First-principles data

At the HISS level, Ga6PSb5 (P3m1) shows a theoretical energy gap between occupied and unoccupied states of 0.028 eV.
At the PET-OMAD-S (machine-learned potential) level, a (110)-oriented B27 TiSi surface (slab thickness = 4.7 Å) shows a surface formation energy of 1.99 J/m2.
At the HSEsol+SOC level, the Ga_{W} defect (10-fold site) in NbWS3Te (Pmm2, no. 25) (on 1 of 4 sublattice sites) shows an average DOS within approximately ±0.4 eV of the Fermi level of 0.215 states/eV per atom.
According to MGGAC, a (010)-oriented film of AgOF (thickness: approx. 10 Å, indexing: ordered cell) (remark: doubtful: the cell's symmetry or starting geometry may have kept it from a lower structure) has a theoretical direct band gap of 0.397 eV.
At the r2SCAN+D3(BJ) level, Ge2VF8 (C2/m) shows a lattice parameter a of 13.62 Å, a cell length b of 5.290 Å and a c lattice constant of 4.903 Å.
At the HSE level, the (010) surface of CaP4 (P21/c) (12.9 Å film) shows an E_vac − E_VBM of 4.79 eV.
At the r²SCAN level, a (101)-oriented film of CaCu4Zn2 (around 8 Å in thickness, indices relative to the ordered structure's axes, outermost Cu exchanged for Ag) shows an average DOS within approximately ±0.2 eV of the Fermi level of 0.446 states/eV per atom.
According to GGA-PBEsol, a (11-20)-oriented InCdTiCl6 surface (P312, no. 149) (slab thickness = 13.2 Å) has an electron affinity of 4.63 eV.
According to vdW-DF3-opt1, a (100)-oriented Ti2Mo3Si3 surface (Ibam, no. 72) (slab thickness = 9.6 Å) has a theoretical VBM–CBM gap of 0.00 eV.
According to DFT-LDA, a (010)-oriented Sc6Ge2PTe3 surface (C2/m, no. 12) (slab thickness = 5.9 Å) has an average DOS within approximately ±0.2 eV of the Fermi level of 0.949 states/eV per atom.
At the r²SCAN level, Hf4PtPd (P4/mmm) shows a lattice parameter a of 3.285 Å and a c lattice constant of 10.71 Å.
According to PET-OMat-S (machine-learned potential), ordered Cs0.5Rb0.5LiCdTe2 (C222, no. 21) has a bulk modulus B0 of 17 GPa.
According to r²SCAN, the Ga_{Ge} defect in Cs2GeF2Cl4 (I4/mmm, no. 139) (on 1 of 4 sublattice sites) has a substitution energy of 0.94 eV.
According to HSE, the (10-10) surface of CaBi (P63/mmc) (16.8 Å film) has a theoretical VBM–CBM gap of 0.00 eV.
According to rVV10, a 2D sheet of YGaI4 (C2/m, no. 12) (3-layer) has an electron affinity of 4.18 eV.
At the r²SCAN level, a neutral In-on-Sb antisite (next to 1 Al and 3 In) in In6AlAs5Sb2 (P1) (28-atom cell) shows a mean outward displacement of first-shell atoms from the defect site of 0.002 Å and a maximum host-atom displacement Δr_max of 0.116 Å.
At the optB88-vdW level, the Sb_{Si} defect in alpha-FeSi2 (on 1 of 36 sublattice sites) (remark: doubtful: it includes the strain energy of another functional's geometry) shows a substitution energy of 2.25 eV.
At the r²SCAN level, the Au_{Zn} defect in Sr2NiZn2P3 (P6_3/mmc, no. 194) (on 1 of 12 sublattice sites) shows an average DOS within approximately ±0.4 eV of the Fermi level of 0.359 states/eV per atom.
At the TM level, the Cr_{V} defect in TaVO5 (Pnma, no. 62) (on 1 of 4 sublattice sites) shows a theoretical largest energy gap near the Fermi level of 1.440 eV and a theoretical energy gap between occupied and unoccupied states of 0.000 eV.
At the DFT-LDA level, the Ag_{Co} defect in C15 TiCo2 (Fd-3m, no. 227) (on 1 of 16 sublattice sites) (remark: doubtful: it includes the strain energy of another functional's geometry) shows a substitution energy of 2.08 eV.
At the rev-vdW-DF2 level, TaNbAgF12 (P1) shows an average DOS within approximately ±0.4 eV of the Fermi level of 0.212 states/eV per atom and an alloy formation enthalpy from the P-1 parent compounds Ta2AgF12 and Nb2AgF12 of -0.070 meV atom⁻¹.
At the HSE level, Mo2S2TeSe (Imm2) (remark: doubtful: it includes the strain energy of another functional's geometry) shows an enthalpy of formation of -0.60 eV/atom.
At the r²SCAN level, Pb6Te3Se2S (Pmm2, no. 25) (remark: doubtful: the cell and its end members may not have kept one structure) shows an alloy formation enthalpy from the Pmmm parent compounds Pb2TeSe and Pb2TeS of 2.339 meV atom⁻¹.
According to DD-r2SCANH, BiSeO3Cl (P2_12_12_1, no. 19) has a theoretical largest energy gap near the Fermi level of 5.628 eV and a theoretical energy gap between occupied and unoccupied states of 5.628 eV.
According to r2SCAN+rVV10, the neutral V_{P} defect (site 1 of 3) in Y2RuNi3P4 (P-4m2, no. 115) (30-atom supercell) has an average DOS within approximately ±0.4 eV of the Fermi level of 0.483 states/eV per atom.
According to r²SCAN, the neutral Zn_{Mg} defect in MgZn2Te3 (Cmc2_1, no. 36) (24 atoms per supercell, pure elements as reference) has a defect formation enthalpy ΔHf of 1.00 eV.
At the HSE12 level, the (010) surface of Cu2ZnSiO4 (C2/m) (5.6 Å film) shows a theoretical direct band gap of 3.308 eV.
At the HSE06+D3(BJ) level, a neutral P-on-Hg antisite in HgP2 (P-3m1) (27-atom cell, P-rich) (remark: doubtful: it includes the strain energy of another functional's geometry) shows a defect formation enthalpy ΔHf of 1.85 eV.
At the SCAN+rVV10 level, a (100)-oriented Rh2InSn surface (I4/mmm, no. 139) (slab thickness = 8.7 Å) shows a surface formation energy of 1.14 J/m2.
According to GGA-PBEsol, NiAuSnBi (P3m1, no. 156) has an enthalpy of formation of -0.15 eV/atom.
According to HSE, a (0001)-oriented Au2Cu3 surface (R-3m, no. 166) (slab thickness = 10.7 Å) (remark: doubtful: it includes the strain energy of another functional's geometry) has a surface formation energy of 1.22 J/m2. In experiments on Cu0.6Au0.4 (alloy), the mean surface energy is 0.93 J/m² (1123 K).
At the HISS level, a (11-20)-oriented Au6AgSn8 surface (R-3, no. 148) (slab thickness = 8.1 Å) shows a theoretical VBM–CBM gap of 0.00 eV.